First-principles data

Compound & Symmetry & System & Functional & Result \\
\hline
wurtzite GaN & P63mc & P on N's site next to a vacancy of N, charge 0, Cs symmetry, atom: the defect's P, with 4 Ga as neighbours & r²SCAN & single-atom (Einstein) wavenumber (stiffest axis, with all other atoms held) 431 cm-1; single-atom (Einstein) wavenumber (middle axis, with all other atoms held) 413 cm-1; single-atom (Einstein) wavenumber (softest axis, with all other atoms held) 411 cm-1 \\
3C-silicon carbide & - & Siᵢ, 3C polytype, charge +4, Td symmetry, atom: the defect's Si, with 4 C and 6 Si as neighbours & RPBE at r2SCAN's lattice & single-atom (Einstein) wavenumber (stiffest axis, with all other atoms held) 553 cm-1 \\
wurtzite aluminum nitride & No. 186 & Ca_Al-B_Al, charge -1, Cs symmetry, atom: the defect's B, with 3 N as neighbours & r²SCAN & single-atom (Einstein) wavenumber (stiffest axis, with all other atoms held) 928 cm-1; single-atom (Einstein) wavenumber (middle axis, with all other atoms held) 751 cm-1; single-atom (Einstein) wavenumber (softest axis, with all other atoms held) 558 cm-1 \\
monoclinic zirconia & - & Li_Zr, charge -1, C1 symmetry, atom: the defect's O, with 1 O, 2 Zr and 1 Li as neighbours & r²SCAN & single-atom (Einstein) wavenumber (stiffest axis, with all other atoms held) 644 cm-1; single-atom (Einstein) wavenumber (middle axis, with all other atoms held) 495 cm-1; single-atom (Einstein) wavenumber (softest axis, with all other atoms held) 266 cm-1 \\
HfO2 & Pca21 & Si on Hf's site, charge -2, C1 symmetry, atom: the defect's Si, with 3 O as neighbours & RPBE at r2SCAN's lattice & single-atom (Einstein) wavenumber (stiffest axis, with all other atoms held) 394 cm-1 \\